r2SCAN + Landauer transport predicts that the fcc Ir(111) / δ-Ni2Si(010) junction (stack given from the bottom upwards, 11:2 matched surface cells, coherency strain up to 2%, azimuthal misorientation 1° between successive crystals' close-packed rows) (remark: this method missed its lab check on sharp joins of pure metals; an idealized interface; may not be converged) has a specific resistance of 1.16 fΩ m², a mean electron reflection probability (incident from the lower Ir) of 76.0 %, a mean electron reflection probability (incident from the upper Ni2Si) of 30.5 % and a Landauer conductance per area of 0.4578 ×10¹⁵ S/m².
PBEsol + Landauer transport gives the fcc Ir(001) / 6.8 Cl atoms per nm² / fcc Ir(001) junction (listed from the bottom up, close-packed rows parallel) (remark: the same calculation in r2SCAN missed its lab check on sharp joins of pure metals; an idealized interface; a lower structure may exist) a specific resistance of 1.22 fΩ m², a mean electron reflection probability of 71.4 % and a Landauer conductance per area of 0.5830 ×10¹⁵ S/m².
PBEsol + Landauer transport predicts that the MnP-type NiSi(010) / 7 atomic planes of N-terminated rock-salt TiN(111) / MnP-type NiSi(010) junction (listed from the bottom up, matched at 4:15:4 surface cells, strained by up to 3.7%, each crystal's close-packed rows turned from the last one's by 5° then 5°) (remark: the same calculation in r2SCAN missed its lab check on sharp joins of pure metals; an idealized interface; may not be converged) has a specific resistance of 4.37 fΩ m², a mean electron reflection probability of 71.6 % and a Landauer conductance per area of 0.1638 ×10¹⁵ S/m².
r2SCAN + Landauer transport predicts that an asymmetric Σ9 (771)/(5̄5̄7) grain boundary in FCC Rh with tilt axis [11̄0] (remark: this method missed its lab check) has a specific resistance of 0.416 fΩ m², a mean electron reflection probability (incident from the (771) grain) of 49.5 %, a mean electron reflection probability (incident from the (-5-57) grain) of 47.8 % and a Landauer conductance per area of 1.169 ×10¹⁵ S/m².